Computed values

At the PET-OMat-S (machine-learned potential) level, TiPd2CoSi4 (space group Pm) shows a minimum optical phonon frequency ω_min at the Γ point (imaginary modes negative) of 84.96 cm-1.
According to HLE17, CaZn7O12 (space group Im-3) (on the lattice of CaMn7O12) has a DOS near E_F (about ±0.4 eV) of 0.938 states/eV per atom.
According to AM05, Ag3HfCl7 (space group Cm) (remark: doubtful: it includes the strain energy of another functional's geometry) has a ΔE_f of -1.03 eV atom⁻¹.
According to HSE06, Ba2HgMoO6 (space group Fm-3m) has a calculated smallest direct gap of 3.588 eV.
According to HSE06, CsVN2 (space group Fd-3m) (+0.5% uniaxial strain along [110]) has a density of 4.949 g cm⁻³, a mean nearest-neighbour distance of 2.201 Å, a d_min(N–first shell) of 1.792 Å, a longest N–neighbour distance in the first coordination sphere of 1.795 Å and a mean strain normal to the load axis of -0.151 %.
At the r2SCAN+rVV10 level, ZrTi3Co2Ni2Ge4 (space group Pm) (at 3 GPa) shows an average volume per atom of 13.8 Å^3/atom.
According to HSE06, Fe3AlInSi3 (space group P-1) (-2% biaxial strain in the (001) plane) has a calculated smallest direct gap of 0.872 eV and a mean in-plane stress (negative in compression) of -8.275 GPa.
At the HSE06 level, KGeBiI6 (space group P312) shows a ΔE_f of -0.78 eV atom⁻¹.